Formula & Case & Method & Remark & Result \\
\hline
hydroxylated monoclinic HfO2(001), with 7.6 bridging OH per nm², then modified (added HF: 5.7 per nm²) & recoil ejection of HfF from the surface, kick along the outward normal to the group HfF as a whole, which has 5 Hf-O and 1 Hf-F bonds to the surface and whose Hf lies 1.93 Å below the highest atom, 1.06 nm² cell at 0 K & r2SCAN molecular dynamics & not checked against measurements; may be off, as the trajectory didn't conserve energy well; it passes close to another atom; the threshold for a recoil of one of its atoms alone could be quite different & threshold recoil energy (at which the Hf leaves as HfF2(OH)2(OH2)) 12.7 eV \\
H-capped Si(110) (one H per top Si) after extra H uptake of 1.6 per nm² & recoil ejection of H from the surface, kick along the outward normal to the H atom, which has 1 H-Si bond to the surface and is outermost, 1.25 nm² cell at 0 K & r2SCAN molecular dynamics & this method missed its lab check on differences between elements' cohesive energies & threshold recoil energy 3.79 eV; ratio of the threshold recoil energy to the frozen-atom removal energy 1.04 \\
bare TiC(100) surface & recoil ejection of Ti from the surface, kick along the outward normal to the Ti atom, which has 5 Ti-C bonds to the surface and lies 0.10 Å below the highest atom, 0.75 nm² cell at 0 K & r2SCAN molecular dynamics & not checked against measurements; the free atom's calculated spin isn't the real one's & threshold recoil energy 15.7 eV; ratio of the threshold recoil energy to the frozen-atom removal energy 1.17 \\
H-capped Si$_{0.5}$Ge$_{0.5}$(100)-(2×1) surface (one H per dimer atom) to which 0.8 O per nm² have been added & recoil ejection of SiO from the surface, kick along the outward normal to the group SiO as a whole with ligands that it shared with its neighbours, which has 3 Si-Ge and 1 O-Si bonds to the surface and whose Si lies 2.83 Å below the highest atom, 1.22 nm² cell at 0 K & r2SCAN molecular dynamics & not checked against measurements; it probably has to squeeze past another atom; the threshold for a recoil of one of its atoms alone could be quite different & threshold recoil energy 10.2 eV; ratio of the threshold recoil energy to the frozen-atom removal energy 1.38 \\
diamond(100)-(2×1), with one H on each dimer atom & recoil ejection of CH from the surface, kick along the outward normal to the group CH as a whole, which has 3 C-C bonds to the surface and whose C lies 1.01 Å below the highest atom, 1.01 nm² cell at 0 K & r2SCAN molecular dynamics & this method missed its lab check on differences between elements' cohesive energies; the threshold for a recoil of one of its atoms alone could be quite different & threshold recoil energy 15.3 eV; ratio of the threshold recoil energy to the frozen-atom removal energy 1.32 \\
AlN(0001), with NH2 on three in four of the top Al atoms and NH3 on the rest, then modified (NH2 replaced by F: 1.0 per nm²) & recoil ejection of AlF from the surface, kick along the outward normal to the group AlF as a whole, which has 3 Al-N bonds to the surface and whose Al lies 2.52 Å below the highest atom, 1.00 nm² cell at 0 K & r2SCAN molecular dynamics & not checked against measurements; may be off, as the trajectory didn't conserve energy well; the threshold for a recoil of one of its atoms alone could be quite different & threshold recoil energy (at which the Al leaves as AlF(NH2)2) 15.3 eV \\
α-cristobalite SiO$_{2}$(101) (4.9 single Si–OH per nm²) modified with HCl at 0.6 nm⁻² & recoil ejection of H2O from the surface, kick along the outward normal to the group H2O as a whole, which has no covalent bonds to the surface and whose O lies 0.34 Å below the highest atom, 1.63 nm² cell at 0 K & r2SCAN molecular dynamics & not checked against measurements; may be off, as the trajectory didn't conserve energy well; the threshold for a recoil of one of its atoms alone could be quite different & threshold recoil energy 0.689 eV; ratio of the threshold recoil energy to the frozen-atom removal energy 0.98 \\
bare amorphous InGaZnO$_{4}$ & recoil ejection of O from the surface, kick along the outward normal to the O atom, which has 1 O-Zn and 2 O-Ga bonds to the surface and lies 0.90 Å below the highest atom, 1.16 nm² cell at 0 K & r2SCAN molecular dynamics & not checked against measurements; a learned potential made the glass & threshold recoil energy 7.80 eV; ratio of the threshold recoil energy to the frozen-atom removal energy 1.06 \\